Calculated properties

| formula | symmetry | system | functional | remark | result | observed |
|---|---|---|---|---|---|---|
| GeO8SiZr2 | Cmm2 | - | TASK | - | hole eff. mass (directional harmonic avg.) 2.010 m₀ | - |
| GaN2Sc | P3m1 | +3% biaxial strain in the (11-20) plane, other dimensions held | GLLB-SC | doubtful | hole eff. mass (directional harmonic avg.) 1.050 m₀ | - |
| GaInS2 | P-6m2 | - | LDA+SOC | - | hole eff. mass (directional harmonic avg.) 0.279 m₀ | - |
| Al2AsGa3P4 | Cm | +1% uniaxial strain along [001] | GLLB-SC | - | hole eff. mass (directional harmonic avg.) 0.297 m₀ | - |
| MgO | Fm-3m | +3% uniaxial strain along [111] | r²SCAN | - | hole eff. mass (directional harmonic avg.) 0.887 m₀ | - |
| Cd5HgS6 | Cm | - | r²SCAN | - | hole eff. mass (directional harmonic avg.) 0.301 m₀ | - |
| C2HfSi | P63mc | - | GGA-PBE | - | hole eff. mass (directional harmonic avg.) 1.351 m₀ | - |
| Ga9In2N12Y | P1 | +3% biaxial strain in the (010) plane, other dimensions held | GGA-PBE | doubtful | hole eff. mass (directional harmonic avg.) 0.321 m₀ | - |
| SnMgO2 | Cmc21 | at 1 GPa | rev-vdW-DF2 | - | hole eff. mass (directional harmonic avg.) 0.852 m₀ | - |
| Se2SnZn | Pm | - | GGA-PBE | doubtful | hole eff. mass (directional harmonic avg.) 0.637 m₀ | - |
| rock-salt NaBr | Fm-3m | -1.2% biaxial strain in the (001) plane | LAK | - | hole eff. mass (directional harmonic avg.) 1.014 m₀; E_strain 1.757 meV per atom; ⟨σ∥⟩ (tension positive) -0.859 GPa | - |
| InAlZnO4 | R3m | -1% biaxial strain in the (0001) plane | GGA-PBE | - | hole eff. mass (directional harmonic avg.) 2.191 m₀; E_strain 2.100 meV per atom; ⟨σ∥⟩ (tension positive) -2.757 GPa | - |
| AlInP2 | P-4m2 | - | MS2 | - | hole eff. mass (directional harmonic avg.) 0.290 m₀ | - |
| CdLi2S4Sn | Pmn21 | - | r²SCAN | - | hole eff. mass (directional harmonic avg.) 0.711 m₀ | - |
| AgLiTa2O6 | R3 | on the lattice of NaLiTa2O6 | GGA-PBE | doubtful | hole eff. mass (directional harmonic avg.) 1.945 m₀ | - |
| H2CdTiO4 | Pm | - | GGA-PBEsol | - | hole eff. mass (directional harmonic avg.) 1.076 m₀ | - |
| KO6ScSn2 | Amm2 | - | GGA-PBE | - | hole eff. mass (directional harmonic avg.) 1.652 m₀ | - |
| 3C-carborundum | F-43m | +1.5% biaxial strain in the (001) plane | PBEsol+D3 | - | hole eff. mass (directional harmonic avg.) 0.517 m₀; E_strain 6.189 meV per atom; ⟨σ∥⟩ (tension positive) 6.199 GPa | unstrained SiC (3C, F-43m): hole mass 0.45 m_e |
| GeO8Ti2Zr | P2 | +1.5% uniaxial strain along [010] | LDA | doubtful | hole eff. mass (directional harmonic avg.) 3.321 m₀ | - |
| Li7O6Ta | R3 | - | GGA-PBEsol | - | hole eff. mass (directional harmonic avg.) 1.124 m₀ | - |
| AlGa4P5 | Imm2 | -3.6% biaxial strain in the (001) plane, other dimensions held | GGA-PBE | - | hole eff. mass (directional harmonic avg.) 0.250 m₀; E_strain 33.65 meV per atom; ⟨σ∥⟩ (tension positive) -7.592 GPa | - |
| CF5Y3 | P-62m | at 4 GPa | GLLB-SC | - | hole eff. mass (directional harmonic avg.) 0.787 m₀ | - |
| low quartz (silicon dioxide) | - | -2.4% biaxial strain in the (0001) plane | r²SCAN | doubtful | hole eff. mass (directional harmonic avg.) 3.410 m₀ | - |
| ferroelectric LiTaO3 | R3c | - | vdW-DF | doubtful | hole eff. mass (directional harmonic avg.) 2.041 m₀ | - |
| MoSeTe | - | two-dimensional (2D) nanosheet, +0.75% uniaxial strain in its plane, at right angles to a shortest lattice vector | GGA-PBE | - | hole eff. mass (directional harmonic avg.) 0.804 m₀; E_strain 0.480 meV per atom; 2D uniaxial stress σ (positive in tension) 0.667 N/m | - |
| Ge2Sc2Te5 | P-3m1 | - | rev-vdW-DF2 | - | hole eff. mass (directional harmonic avg.) 0.672 m₀ | - |
| hexagonal cadmium(II) selenide | - | - | LDA (VWN) | doubtful: the gap is so narrow that the bands may be inverted | hole eff. mass (directional harmonic avg.) 0.110 m₀ | hole mass 0.6 m_e (density-of-states) |
| Ba2ZrTiO6 | P4/mmm | - | GGA-PBE | doubtful | hole eff. mass (directional harmonic avg.) 1.344 m₀ | - |
| Cs2GeI6Pb | Fm-3m | +3% biaxial strain in the (001) plane | vdW-DF-cx | - | hole eff. mass (directional harmonic avg.) 0.087 m₀ | - |
| YNbO4 (yttrium orthoniobate) | P-4m2 | - | GGA-PBEsol | doubtful | hole eff. mass (directional harmonic avg.) 1.369 m₀ | - |
| FeGa3 (iron trigallide) | P42/mnm | -1.5% biaxial strain in the (001) plane | GGA-PBE | doubtful | hole eff. mass (directional harmonic avg.) 1.156 m₀ | - |
| Ge2SSe | P21/m | - | PW91 | - | hole eff. mass (directional harmonic avg.) 0.475 m₀ | - |